Calculated properties

According to optB88-vdW//r2SCAN+rVV10, the reaction Si3H8 → SiH2(SiH3)* + SiH3* on unpassivated, adsorbate-free p(2x2) Si(100) with asymmetric surface dimers (simulation cell cross-section 1.18 nm²) (remark: r2SCAN+rVV10 missed its lab check on barriers; a higher saddle may lie on the way; a lower path may exist; an unconfirmed saddle) has an activation barrier (from the adsorbed state) of 0.75 eV and a transition-state energy (relative to the separated reactants) of -0.14 eV.